Calculated properties

a single Ag adatom on monolayer 1T-HfSe2 was studied in transition-state theory on HSE06//r²SCAN+rVV10 with r²SCAN+rVV10's prefactor (remark: the same calculation in r2SCAN+rVV10 missed its lab check on barriers; the program warned about an electronic state; may depend on the cell and k-mesh), where its per-path rate constant for hopping in the lowest-barrier direction at 25 °C equals 1e+09 s⁻¹, its per-path rate constant for hopping in the lowest-barrier direction at 100 °C equals 4.6e+09 s⁻¹, its per-path rate constant for hopping in the lowest-barrier direction at 250 °C equals 2.5e+10 s⁻¹ and its per-path rate constant for hopping in the lowest-barrier direction at 400 °C equals 6.3e+10 s⁻¹. Mg on Zr's site in monoclinic ZrO2 [P21/c] (net spin 2 μB at charge +2 and 1 μB at charge +1) was studied in HSE (remark: the same atoms are lower as another defect), where its mass-weighted lattice relaxation ΔQ between the +2 and +1 charge states equals 2.57 amu^½ Å and its maximum atomic displacement between charge states +2 and +1 equals 0.15 Å. Within PBEsol on HSE06 geometries, yttrium on a lattice site in diamond-cubic Ge [Fd-3m] (at the measured lattice, charge 0, spin 1/2, about C3v symmetry, nucleus: Y with 10 Ge at 2.69 to 3.58 Å, part of the defect, 3.58 Å from the atom with the most spin) (remark: this charge is never the stable one; probably depends on the cell's size; sensitive to the k-mesh) is found to have a net spin within the atom's Voronoi cell of 0.015 electrons. Na adatom on freestanding pristine 1H-WSe2 monolayer, biaxially stretched by 6% (at the transition state for passing through) was studied in r²SCAN+rVV10, where its distance from the sheet's mid-plane equals 0.44 Å, its q_Bader(Na) equals 0.80 e, its local magnetic moment on the Na atom from Hirshfeld partitioning equals 0.04 Bohr magnetons, its total magnetisation equals 1 Bohr magnetons, its shortest Na–Se distance d_min equals 2.53 Å and its shortest Na–W distance d_min equals 2.65 Å. The band of the antisymmetric C-H stretch of CH2 bonded to C and O (3 modes per cell) at the reacting site after the step O-H* + Si(OEt)4 → O-Si(OEt)3* + EtOH on amorphous InGaZnO4 surface carrying 6.9 × 10¹⁴ OH/cm² (1.2 nm² cell) was studied in r²SCAN+rVV10 (remark: not checked against measurements; one small patch, and a learned potential made the glass; the product may have lower forms), where its out-of-plane IR intensity per cell equals 12 km/mol. the reaction Ir(C2H4)2(Cp)* → Ir(C2H4)2* + (Cp)* on Ir(100) was studied in harmonic transition-state theory on rev-vdW-DF2 (remark: this method missed its lab check on barriers; a bond is so stretched that an adsorbate may be little more than its pieces; DFT didn't follow the whole path), where its log10 of the reverse rate constant in s⁻¹ at 300 °C, per site at unit coverages equals -25.2. A Cl atom (in AlCl2; bonded to Al) of reacted AlCl3 (split into AlCl2 (on Hf and O) and Cl (on Hf)) on hydroxylated m-HfO2(001) slab with 7.6 bridge-bonded OH per nm² of surface (coverage 0.95 per nm²) was studied in PBEsol ΔSCF on r²SCAN+rVV10 geometries (remark: its lab check passed, but had no case like this; other products may be lower), where its binding energy Eb of the chlorine 2p3/2 level with respect to the vacuum level of the surface without adsorbates (calibrated to one measured line) equals 203.53 eV. An O atom (bonded to 4 In; 3.71 Å from the defect) at an O vacancy (charge +2; the missing O was bonded to 2 In and 1 Ga; nearest metals Ga at 2.1 Å, In at 2.2 Å, In at 2.3 Å, In at 3.2 Å and Zn at 3.3 Å) in a-InGaZnO (In:Ga:Zn = 3:1:1) was studied in r²SCAN (remark: not checked against measurements; a learned potential made the glass; includes a lasting rearrangement of the glass; without the cell's charged background, about 0.2 eV higher per unit of positive charge; with the core hole its sign may differ), where its initial-state contribution to the O 1s binding energy shift from the average over O atoms in the defect-free film equals -0.68 eV and its O 1s binding energy shift without final-state effects, relative to the same atom in the absence of the defect equals -0.64 eV.